Calculated properties

4H-silicon carbide (P6₃mc), substitutional aluminum on the silicon site adjacent to substitutional chlorine on the carbon site, 4H polytype, charge -1, spin 1/2, on the hexagonal site of C and the quasi-cubic site of Si, about C1 symmetry, nucleus: Cl with 2 Si at 2.17 to 2.47 Å and 1 Al at 2.25 Å, part of the defect, 2.47 Å from the atom with the most spin by hybrid DFT (HSE06) → ³⁵Cl nuclear quadrupole coupling constant e²qQ/h -17.3 MHz, η_EFG 0.74, net unpaired spin inside the atomic Voronoi polyhedron 0.018 electrons, spin-up minus spin-down s occupation in the atom's PAW sphere 0.004 electrons, p-projected spin magnetization within the atom's PAW sphere 0.009 electrons, atomic d spin population ρ_d (PAW sphere) 0.002 electrons